Computed values

Crystal, Case, Functional, Remark, Energy relative to the wurtzite phase [meV per formula unit]
layered hexagonal AlN (layers constrained to be planar) with 8.33% of the cations replaced by La atoms that fill adjacent basal planes one after another, "relaxed lattice, Al₄₄La₄N₄₈ simulation cell", DFT-LDA, not checked against measurements, 262.6
"AlN:Ti,C (rock salt, Ti cation fraction 4.17%, C anion fraction 4.17%)", "zero stress, one Al₄₆Ti₂C₂N₄₆ special quasirandom structure (SQS)", r2SCAN+rVV10, this method missed its lab check, 281.6
"indium-doped Al₀.₆₇Sc₀.₃₃N, rocksalt phase, doping level 16.7% of cation sites", "zero stress, one Al₂₄Sc₁₆In₈N₄₈ special quasirandom structure (SQS)", HSE06 on r2SCAN+rVV10 geometries, the same calculation in r2SCAN+rVV10 missed its lab check, 195.0
"lanthanum-doped zinc blende Ga₀.₇₅Sc₀.₂₅N, 16.7 at.% on the cation sublattice", "zero stress, one Ga₂₈Sc₁₂La₈N₄₈ special quasirandom structure (SQS)", GGA-PBEsol, not checked against measurements, 46.6
zincblende Zn₀.₆₇Mg₀.₃₃O with 2.08% Ge and 2.08% charge-compensating vacancies on the cation sublattice, "zero stress, one Zn₃₀Mg₁₆GeO₄₈ special quasirandom structure (SQS)", HSE06 on r2SCAN+rVV10 geometries, not checked against measurements, 37.2
NaCl-type AlN with 12.5% Zn and 12.5% Si substitution on the cation sublattice, "zero stress, one Al₃₆Zn₆Si₆N₄₈ special quasirandom structure (SQS)", r2SCAN meta-GGA, the same calculation in r2SCAN+rVV10 missed its lab check, 472.1
NaCl-type AlN with 16.7% Mg and 8.33% V substitution on the cation sublattice, "zero stress, one Al₃₆Mg₈V₄N₄₈ special quasirandom structure (SQS)", HSE06 on r2SCAN+rVV10 geometries, the same calculation in r2SCAN+rVV10 missed its lab check, 211.2
"zb-GaN:Ca,Ta with Ca on 25% and Ta on 12.5% of cation sites", "zero stress, one Ga₃₀Ca₁₂Ta₆N₄₈ special quasirandom structure (SQS)", GGA-PBEsol, not checked against measurements, 41.3
"vacancy-compensated Ti-doped Al₀.₇₅Sc₀.₂₅N in the layered hexagonal phase, kept flat, with 18.8% Ti and 6.25% vacancies per cation site", "zero stress, one Al₂₄Sc₁₂Ti₉N₄₈ special quasirandom structure (SQS)", HSE06 on r2SCAN+rVV10 geometries, not checked against measurements, 17.7
"GaN:Mg,O (rock salt, Mg cation fraction 2.08%, O anion fraction 2.08%)", "zero stress, one Ga₄₇MgN₄₇O special quasirandom structure (SQS)", DFT-LDA, the same calculation in r2SCAN+rVV10 missed its lab check, 840.1
"scandium-doped AlN, rocksalt phase, doping level 33.3% of cation sites", "zero stress, one Al₃₂Sc₁₆N₄₈ special quasirandom structure (SQS)", DFT-LDA, the same calculation in r2SCAN+rVV10 missed its lab check, -44.8
"layered hexagonal GaN co-doped with 16.7 cat% Ca and 16.7 cat% Si, held flat", "zero stress, one Ga₃₂Ca₈Si₈N₄₈ special quasirandom structure (SQS)", DFT-LDA, not checked against measurements, 388.1